DFT results

At the r2SCAN level, MgTa3B8 in P6/mmm shows a number of electrons in occupied 5d states per Ta atom of 3.9, a barycentre of the filled part of the Ta 5d band referenced to the Fermi energy of -4.86 eV, a number of electrons in occupied 2p states per B atom of 2.6 and a barycentre of the filled part of the B 2p band referenced to the Fermi energy of -5.98 eV.